DFT results

Compound, Symmetry, Method, Shear modulus [GPa], Young's modulus [GPa]
orthorhombic Y2AuSn, #38, PBEsol, 40, 102